At the r²SCAN level, TiIr2Al (#225) shows a density of states within about 0.2 eV of the Fermi level of 1.196 states/eV per atom and a mean Fermi velocity of 2.094 10⁵ m/s. At the HSE06+D3 level, PN2Cl5 (P1) (at 1.5 GPa) shows a calculated band gap of 4.35 eV. According to r²SCAN, Mn2FePtNi4Pd4 (#1) has a density of states within about 0.4 eV of the Fermi level of 0.541 states/eV per atom, a spin polarisation near the Fermi level of -43.77 % and a largest spin moment on one atom of 3.889 μB. According to PBEsol, ZrTi2PdNi3P4 (#6) has a density of states within about 0.4 eV of the Fermi level of 0.443 states/eV per atom. According to PBEsol, Ta3MoC4 (#139) has an elastic constant C33 of 778.0 GPa, an elastic constant C44 of 169.2 GPa, a Poisson's ratio (Hill average) of 0.238, a longitudinal speed of sound in a polycrystal of 6.953 km/s, a transverse speed of sound in a polycrystal of 4.079 km/s and an elastic Debye temperature of 609.9 K. According to HSE06, Li2CsICl2 (#121) has a density of 3.192 g/cm³, a mean distance to the nearest neighbour of 2.697 Å, a lattice constant a of 6.158 Å, a lattice constant c of 18.91 Å and a mean distance from the Cs site to its 8 nearest neighbours of 3.800 Å. According to PBEsol, Cs2SnPbSe6 (#1) (+1% (001) biaxial strain) has an electron effective mass of 0.48 electron masses. According to TM, Ba2LaNbO6 (#12) (uniaxial strain ε = +1.5% along [010]) has a calculated band gap of 3.19 eV. According to vdW-DF2, lithium orthoantimonate (#139) has an elastic Debye temperature of 593.1 K. At the MACE-MPA-0+D3(BJ) (machine-learned potential) level, C4H5NO4Se (#2) (uniaxial strain ε = +1.6% along [010]) shows a volume of 11.3 Å³ per atom. According to r²SCAN, ilmenite-type zinc metastannate ([0001] axis strained by +1%, remaining dimensions unchanged) has a mean distance to the nearest neighbour of 2.041 Å, a shortest distance from Zn to its first shell of neighbours of 2.039 Å and a longest distance from Zn to its first shell of neighbours of 2.306 Å. According to PET-OMat-S (machine-learned potential), RhCo2CuAl4 (#166) (remark: without LO-TO splitting) has a highest zone-center phonon of 332 cm⁻¹.